Calculated properties

Formula  Case  Method  Remark  Bader charge on Cu in the ground state [e]  Bader atomic charge q(Cu) in the core-hole final state, hole charge counted [e]
bare Cu(111)  surface Cu atom (bonded to 9 Cu, and to Ge of the adsorbate; level with the adsorbate-free surface's top heavy atom; one of 2 alike) beside intact adsorbed Ge2H6, coverage 1.14 per nm²  r2SCAN on r2SCAN+rVV10 geometries  partly dissociated, with a bond stretched by over 18%; at best metastable, as a reacted form is lower  0.00  0.49